Crystal, System, Method, Remark, Reaction energy (electronic) [eV], Reaction free energy at 200 °C with each gas at 1 bar [eV], Reaction free energy at 300 °C with each gas at 1 bar [eV], Reaction free energy at 400 °C with each gas at 1 bar [eV]
TaCl₅(g) + 5 Al(CH₃)₃(g) → Ta(s) + 5 Al(CH₃)₂Cl(g) + 5 CH₃(g), -, rev-vdW-DF2, "this method missed its lab check, putting depositions too far uphill", 6.94, 3.72, 3.14, 2.56
the reaction RuOF4(g) + 2 N2H4(g) → Ru(s) + NHNH(g) + N2(g) + H2O(g) + 4 HF(g), -, RPBE//rev-vdW-DF2, "this method missed its lab check, putting depositions too far uphill", -3.75, -6.74, -7.29, -7.84
reaction 1/2 [RhCl(PF3)2]2(g) + 1/2 H2(g) → Rh(s) + 2 PF3(g) + HCl(g), -, optB88-vdW//rev-vdW-DF2, "this method missed its lab check, putting depositions too far uphill", 1.13, -0.55, -0.87, -1.18
reaction 4 Zn(C2H5)2(g) + MoBr4(g) → Mo(s) + 4 Zn(C2H5)Br(g) + 4 C2H4(g) + 2 H2(g), -, optB88-vdW//rev-vdW-DF2, "this method missed its lab check, putting depositions too far uphill", -0.17, -3.88, -4.54, -5.19
reaction ScCp3(g) + 3 Al(CH3)3(g) → Al3Sc(s) + 24/5 CpH(g) + 33/5 H2(g), -, RPBE//rev-vdW-DF2, "this method missed its lab check, putting depositions too far uphill", 6.05, 1.52, 0.80, 0.09
reaction Ti(CH3CH(CH3)O)4(g) + 2 SiH4(g) → TiSi2(s) + 4 CH3C(CH3)O(g) + 6 H2(g), -, RPBE//rev-vdW-DF2, "this method missed its lab check, putting depositions too far uphill", 4.39, -1.10, -2.07, -3.05
reaction (CH3)2NNH2(g) → N2(g) + 2 CH4(g), -, optB88-vdW//rev-vdW-DF2, not checked against measurements, -1.83, -3.38, -3.66, -3.94
reaction IrCp(CO)2(g) + 1/2 CH3CH2OH(g) → Ir(s) + CpH(g) + 1/2 CH3CHO(g) + 2 CO(g), -, r²SCAN+rVV10//rev-vdW-DF2, "this method missed its lab check, putting depositions too far uphill", 1.80, 0.21, -0.08, -0.36
reaction MoF₆(gas) + 7/2 SiH₃Cl(gas) ⟶ MoSi₂(solid) + 3/2 SiF₄(gas) + 7/2 H₂(gas) + 7/2 HCl(gas), -, rev-vdW-DF2, "this method missed its lab check, putting depositions too far uphill", -5.46, -7.56, -7.96, -8.37
the reaction 10/3 RhAl(s) + Rh(Me-amd)(CO)2(g) → 2/3 Al2O3(s) + 2 AlN(s) + 13/3 Rh(s) + 15/4 C(s) + 9/4 CH4(g), "Me-amd: N,N'-dimethylacetamidinate", optB88-vdW//rev-vdW-DF2, "this method missed its lab check, putting depositions too far uphill", -9.51, -9.48, -9.44, -9.39
reaction Co(EtCp)2(g) + 2 SiH3CH3(g) → CoSi2(s) + 2 cyclo[C(CHCH3)CHCHCHCH](g) + C2H4(g) + 5 H2(g), -, r²SCAN+rVV10//rev-vdW-DF2, "this method missed its lab check, putting depositions too far uphill", 2.85, -0.68, -1.29, -1.92
reaction Ni(iPr-amd)2(g) + 2/3 Si3H8(g) → NiSi2(s) + 2 CH3CH(CH3)NCCH2(g) + 2 CH3CN(g) + C2H2(g) + 20/3 H2(g), "iPr-amd: N,N'-diisopropylacetamidinate", RPBE//rev-vdW-DF2, "this method missed its lab check, putting depositions too far uphill", 5.44, -2.78, -4.20, -5.63